{"compound": "otherwise clean GaN(10-10)", "system": "band of the antisymmetric Ga-N stretch of NH bonded to three Ga (mixed with the skeletal bend at NH bonded to three Ga; one mode per cell) at the reacting site before the step H* + H* → H2(g) (at two bonded surface atoms (Ga-H and N-H)), 1.3 nm² cell", "method": "DFT-PBEsol", "remark": "not checked against measurements; less sure, as it couples to atoms that were held", "out-of-plane IR intensity per cell [km/mol]": 0.1}
{"compound": "Ru(0001) slab with H adatoms in threefold fcc sites at full monolayer coverage", "system": "surface Ru atom (bonded to 2 H and 9 Ru, and to Br of the adsorbate; level with the adsorbate-free surface's top heavy atom; one of 3 alike) beside reacted Br2 (split into 2 × Br (on Ru)), coverage 0.99 per nm²", "method": "PBEsol ΔSCF on r2SCAN+rVV10 geometries", "remark": "other products may be lower", "Ru 3d5/2 binding energy (referenced to the Fermi level, calibrated to one measured line) [eV]": 279.85, "Ru 3d5/2 chemical shift referenced to the substrate's own Ru 3d5/2 line [eV]": -0.14}
{"compound": "MnP-type NiSi", "space_group": "Pnma", "system": "Ge migration by the vacancy mechanism, path: the lowest for long-range travel along one line, on Ni's site, paired with a vacancy of Ni", "method": "DFT-PBEsol", "remark": "a rival form or path lies close; not checked against measurements", "lowest eigenvalue of the saddle-point elastic dipole tensor relative to the orientation-averaged ground state (positive for lattice expansion) [eV]": 2.1, "middle eigenvalue of ΔP = P_saddle − ⟨P_ground state⟩, with ⟨ ⟩ the average over orientations (positive for lattice expansion) [eV]": 9.0, "maximum eigenvalue of the elastic dipole difference P_saddle − ⟨P_gs⟩, with ⟨ ⟩ the average over orientations (positive = expansive) [eV]": 13.7}
{"compound": "wurtzite-type AlN with strontium substituted on 12.5% and silicon on 12.5% of the cation sites", "system": "stress-free, one quasi-random Al36Sr6Si6N48 cell", "method": "hybrid DFT (HSE06)", "remark": "this method missed its lab check", "calculated energy band gap (counting any defect levels) [eV]": 3.23}